Computed values

HSE06 hybrid DFT run on tetragonal MgZn2Se3 (I-4m2), (001)-plane biaxial strain: -1% finished: calculated smallest valence-to-conduction band gap at the same k-point = 2.771 eV
BEEF-vdW run on cubic Ba3PCl3 (Pm-3m) finished: elastic stiffness constant C44 = 11.46 GPa, ν_VRH = 0.252, aggregate compressional wave velocity VP = 3.834 km s⁻¹, transverse elastic wave velocity in the polycrystal = 2.209 km s⁻¹, Debye temperature from elastic constants = 216.8 K
r2SCAN meta-GGA run on tetragonal SnMoO4 (I41md) (remark: not the ground state) finished: enthalpy of formation = -1.92 eV/atom
DFT (PBEsol) run on AgAlSnTeS3 (P1) finished: enthalpy of formation = -0.49 eV/atom
HSE06 hybrid DFT run on cubic NiAgTe (F-43m) (remark: doubtful: it includes the strain energy of another functional's geometry) finished: enthalpy of formation = -0.08 eV/atom
HSE06 hybrid DFT run on tetragonal Co2HfSi2 (I4/mmm), [100]–[001] shear strain: +1.2% finished: average DOS within approximately ±0.2 eV of the Fermi level = 0.285 states/eV per atom, E_strained − E_unstrained = 0.793 meV/atom, shear stress component = 1.642 GPa
LAK run on Ag2AlBS4 (I-4), -0.75% biaxial strain in the (001) plane finished: calculated smallest valence-to-conduction band gap at the same k-point = 3.169 eV
DFT-LDA run on LaY2In (P4/mmm) finished: mean atomic volume = 27.8 Å³ per atom
r²SCAN+rVV10 run on Ni5AsTe2 (I4/mmm) finished: lowest zone-center optical phonon frequency (negative if imaginary) = 76.42 cm-1
DFT (PBEsol) run on monoclinic YInSc2Al2N6 (Cm) finished: hole effective mass (harmonic mean over directions) = 0.531 m_e, Hill shear modulus = 125.0 GPa, VRH-averaged elastic modulus E = 310.6 GPa, highest zone-center phonon frequency of the computed cell = 666.2 cm-1, mixing enthalpy with respect to C2/m YScAlN3 and C2/m InScAlN3 = -1.137 meV/atom, ν_VRH = 0.242
DD-RSH-CAM run on diindium pentatelluride(I) (Cc) finished: calculated smallest valence-to-conduction band gap at the same k-point = 1.562 eV
HSE12 run on Ca2Pt2Sn (Immm) finished: lowest zone-center optical phonon frequency (negative if imaginary) = 81.07 cm-1
PET-OMat-S (machine-learned potential) run on Rb2Na2HfTe4 (C222) finished: enthalpy of formation = -0.96 eV/atom
optB88-vdW run on NaInH4 (Cmcm) finished: enthalpy of formation = 0.00 eV/atom
r2SCAN meta-GGA run on HfTiNS (P63mc) finished: electrical resistivity at 300 K = 27.3 uOhm cm
GFN1-xTB (tight binding) run on wurtzite boron monophosphide, uniaxial [0001] strain of -2.4% finished: E_strained − E_unstrained = 9.258 meV/atom, tension-positive uniaxial stress = -10.53 GPa
r²SCAN+D3(BJ) run on rhombohedral Sn3SeS5 (R3) (remark: without LO-TO splitting) finished: ω_max(Γ) = 336 cm-1
HSE06 hybrid DFT run on tetragonal hafnium(IV) silicate (HfSiO4) (I-4m2) finished: calculated electronic band gap = 6.35 eV [measured: HfSiO4 (amorphous): band gap 6.0 eV]
PET-OMat-S (machine-learned potential) run on rhombohedral RbScTe2 (R-3m) finished: elastic stiffness constant C44 = 18.51 GPa, ν_VRH = 0.248, aggregate compressional wave velocity VP = 3.375 km s⁻¹, transverse elastic wave velocity in the polycrystal = 1.953 km s⁻¹, Debye temperature from elastic constants = 197.8 K
SCAN run on tetragonal Ag3Te2 (P4mm) finished: enthalpy of formation = -0.04 eV/atom
r2SCAN meta-GGA run on tetragonal Tl2HgSiSe4 (I-42m) finished: mean atomic volume = 27.7 Å³ per atom
WC run on rhombohedral KAlSbH (R3m), (0001)-plane biaxial strain: -2% finished: mean atomic volume = 24.9 Å³ per atom
SOGGA run on orthorhombic Ta3TiC4 (Pmmm) finished: average DOS within approximately ±0.2 eV of the Fermi level = 0.330 states/eV per atom
optB88-vdW run on trigonal CsInW2O8 (P-3m1) (remark: doubtful) finished: hole effective mass (harmonic mean over directions) = 3.321 m_e